Simulation summary

compound, space group, system, method, ∫(ρ↑ − ρ↓) dV over the atom's Voronoi cell [electrons], s-orbital spin population in the atom's PAW sphere [electrons], site-projected net spin of p character (PAW sphere) [electrons], d-orbital spin population in the atom's PAW sphere [electrons]
diamond cubic Si, #227, "nearest-neighbor Fe_i–H_i pair, charge 0, spin 3/2, about Cs symmetry, nucleus: Si with 4 Si at 2.36 to 2.39 Å, 2.94 Å from the atom with the most spin", HSE06, -0.007, 0.003, -0.005, 0.002